[HSE06] InGaZnO₄ (indium gallium zinc oxide) [P2/m], zinc–oxygen divacancy, with its cations ordered, on the O site with 2 Ga + 2 Zn neighbours at a mean 1.99 Å, net spin 0 μB at charge +2 and 1 μB at charge +1, in a metastable form at charge +2 (remark: may be a broken-symmetry spin state; one charge is never the lowest (negative U); the carrier changes its orbital on the way; from an extrapolated curve; such barriers missed their lab check, and real ones can be far lower): Marcus electron-capture barrier, q = +2 = 0.46 eV, Marcus hole-capture barrier, q = +1 = 0.16 eV
[HISS] GaN (gallium(III) nitride), Os-on-Ga substitution, net spin 0 μB at charge +1 and 1 μB at charge 0 (remark: such barriers missed their lab check, and real ones can be far lower): Marcus electron-capture barrier, q = +1 = 0.01 eV, classical activation energy for hole capture at charge 0, from the CC diagram = 2.34 eV, Marcus hole-capture barrier, q = 0 = 2.12 eV
[HSE06] 4H-carborundum, Rh-on-Si substitution, on the hexagonal site of Si, net spin 1 μB at charge 0 and 2 μB at charge -1 (remark: such barriers missed their lab check, and real ones can be far lower): Marcus electron-capture barrier, q = 0 = 0.37 eV
[HSE06] monoclinic hafnium dioxide [P2₁/c], B interstitial, net spin 1 μB at charge 0 and 0 μB at charge -1 (remark: one charge is never the lowest (negative U); one vibration describes it poorly; the host also self-traps holes; such barriers missed their lab check, and real ones can be far lower): Marcus hole-capture barrier, q = -1 = 2.09 eV
[HSE06] beta-trisilicon tetranitride, defect pair of a H interstitial and a C-on-Si substitution, net spin 1 μB at charge 0 and 0 μB at charge -1, in a metastable form at charge -1 (remark: one charge is never the lowest (negative U); it has rearranged away from the named sites; other motions may carry the capture; such barriers missed their lab check, and real ones can be far lower): Marcus electron-capture barrier, q = 0 = 0.02 eV
[HISS] beta-gallia, Li-on-Ga substitution, on the Ga site with 4 O neighbours at a mean 1.84 Å, net spin 2 μB at charge 0 and 1 μB at charge -1 (remark: the host also self-traps holes; such barriers missed their lab check, and real ones can be far lower): Marcus hole-capture barrier, q = -1 = 0.05 eV
[HISS] alpha-quartz SiO2 [P3221], Nb on Si's site, net spin 2 μB at charge -1 and 1 μB at charge -2 (remark: one vibration describes it poorly; from an extrapolated curve; such barriers missed their lab check, and real ones can be far lower): Marcus electron-capture barrier, q = -1 = 0.63 eV, Marcus hole-capture barrier, q = -2 = 1.45 eV
[DD-r2SCAN] Si (elemental silicon), substitutional Pd atom, net spin 1 μB at charge +1 and 0 μB at charge 0 (remark: the spin is unsure; the carrier changes its orbital on the way; such barriers missed their lab check, and real ones can be far lower): Marcus hole-capture barrier, q = 0 = 0.05 eV